Formula; Space group; System; experiment; Method; Remark; Result
sinoite (Si2ON2); -; Si-site W; -; r2SCAN with HSE06 band edges; "spin-orbit coupling matters here, and is left out; less sure for a partly filled d or f shell; the host's gap may be too narrow"; "E(2+/+) - E_VBM 1.66 eV; E_CBM - E(2+/+) 4.95 eV; E(+/0) - E_VBM 3.11 eV; E_CBM - E(+/0) 3.51 eV; E(0/−) - E_VBM 4.78 eV; E_CBM - E(0/−) 1.84 eV"
alpha-GeSe; Pnma, no. 62; Ge-site Na; -; DD-RSH-CAM + a hydrogenic model with r2SCAN's band mass; this method missed its lab check; "E(0/−) - E_VBM 0.04 eV; E_CBM - E(0/−) 1.24 eV"
3C-SiC; -; Si-site Bi; -; r2SCAN with HSE06 band edges + a hydrogenic model with r2SCAN's band mass; "spin-orbit coupling matters here, and is left out; this method missed its lab check"; "E(+/0) - E_VBM 2.19 eV; E_CBM - E(+/0) 0.04 eV"
alpha-quartz SiO2; -; O-site Br, μ_tot(q = 0) = 1 μB, μ_tot(q = -1) = 0 μB; -; HSE06 hybrid DFT; -; "E(0/−) - E_VBM 5.69 eV; E_CBM - E(0/−) 2.13 eV"
a vacancy of Se beside a vacancy of Se in the same plane in free-standing monolayer SnSe (puckered); -; -; -; r2SCAN+rVV10; such values missed their lab check; "E(+/0) - E_VBM 0.36 eV; E_CBM - E(+/0) 1.03 eV; charge-state transition energy E(+1/0) on the absolute vacuum scale -4.29 eV"
Sb_BV_N in an unsupported honeycomb BN monolayer (h-BN); -; -; -; r2SCAN+rVV10; such values missed their lab check; "E(+/0) - E_VBM 1.07 eV; charge-state transition energy E(+1/0) on the absolute vacuum scale -4.98 eV; E(0/−) - E_VBM 3.21 eV; charge-state transition energy E(0/-1) on the absolute vacuum scale -2.83 eV"
rutile SnO2; P4_2/mnm, no. 136; O-site H; SnO2 (P42/mnm): defect level below the conduction band 50 meV, or 0.05 eV (single crystal, for H, donor), defect level below the conduction band 50 meV (single crystal, for H, donor, after exposure to H2); DD-RSH-CAM + a hydrogenic model with r2SCAN's band mass; "the host's gap may be too wide; this method missed its lab check"; "E(+/0) - E_VBM 4.12 eV; E_CBM - E(+/0) 0.03 eV"
tetragonal GeSi3; P-4m2, no. 115; Si-site Cd, ordered alloy, Wyckoff position 2g with 2 Si and 2 Ge neighbors at an average distance of 2.38 Å; -; HSE06 hybrid DFT; "may be too deep; this method missed its lab check"; "E(0/−) - E_VBM 0.38 eV; E_CBM - E(0/−) 0.54 eV"
anatase (TiO2); -; interstitial Cr atom; -; G0W0 from r2SCAN + r2SCAN relaxation energies; "a lower state may be missing; less sure for a partly filled d or f shell; an unsure finite-size correction; the host's gap is unsure; not converged with the cell's size; not checked against measurements"; E(6+/5+) - E_VBM 0.20 eV
orthorhombic HfO2; Pca2_1, no. 29; O-site As, 4a site, nearest neighbours 3 Hf + 1 O, d_avg = 2.21 Å; -; DD-RSH-CAM; this method missed its lab check; "E(3+/+) - E_VBM 3.26 eV; E_CBM - E(3+/+) 3.85 eV; E(+/−) - E_VBM 3.97 eV; E_CBM - E(+/−) 3.13 eV"
Mo-site Re in free-standing 2H-MoSe2 single layer; -; -; -; dielectric-dependent range-separated hybrid r2SCAN; such values missed their lab check; "E(+/0) - E_VBM 1.51 eV; E_CBM - E(+/0) 0.93 eV; charge-state transition energy E(+1/0) on the absolute vacuum scale -4.48 eV; E(0/−) - E_VBM 2.27 eV; E_CBM - E(0/−) 0.16 eV; charge-state transition energy E(0/-1) on the absolute vacuum scale -3.71 eV"
molybdenite (MoS2); P6_3/mmc, no. 194; Mo-site Ru; -; G0W0 from r2SCAN + r2SCAN+rVV10 relaxation energies; "less sure for a partly filled d or f shell; a lower state may be missing; not converged with the cell's size; not checked against measurements"; E(0/−) - E_VBM 1.23 eV
wurtzite CdS; -; S-site P; CdS (P63mc): defect level above the valence band 600 meV (for P, acceptor, deeper of two listed levels), defect level above the valence band 0.78 eV (for P, deep acceptor, substitutional); r2SCAN+rVV10 with HSE06 band edges + a polaron self-interaction correction; "may be too deep; this method missed its lab check"; "E(0/−) - E_VBM 0.91 eV; E_CBM - E(0/−) 1.32 eV"
an extra La atom in amorphous SiOCN with 11% H; -; mean over cells' lowest sites; -; HSE06 on r2SCAN geometries; "not checked against measurements; the glass is a bond-switching model; charge or spin leaves the guest in some cells"; E(+/0) - E_VBM 3.86 eV
oxygen interstitial defect in amorphous In-Ga-Zn oxide of metal composition In:Ga:Zn = 1:1:2; -; site that forms a peroxide in charge state 0, with one O bonded to Ga at 1.97 and 2.05 Å and the other to Ga at 1.92 Å and Zn at 1.95 Å; -; HSE06 hybrid DFT; "a learned potential made the glass; not checked against measurements, and a related check on crystals missed; one site in one model; includes a lasting rearrangement of the glass"; E(0/2−) - E_VBM 1.76 eV
α-Al2O3; -; interstitial Ru atom, global-minimum configuration found for each charge state; -; DD-r2SCAN; not checked against measurements; "E(3+/2+) - E_VBM 2.87 eV; rate of change with pressure of E_T − E_V for the (+3/+2) level -22 meV/GPa; pressure coefficient of E_C − ε(+3/+2) 72 meV/GPa"